compound; space group; functional; energy of formation [eV per atom]
Ga2Li5SbSe8; P-42m; r2SCAN+rVV10; -0.93
HfAlO3F; Pc; r²SCAN; -3.57
ordered ScTe0.5Se0.5; R3m; r²SCAN; -1.57
Y2NiAg2; I4/mmm; r²SCAN; -0.29
Lu2Ti2N3; R-3m; r²SCAN; -1.68
Zr2ScN3; P63mc; r²SCAN; -2.05
PdK2S; Cmcm; r²SCAN; -0.89
Al2Pd5La; I4/mmm; r²SCAN; -0.90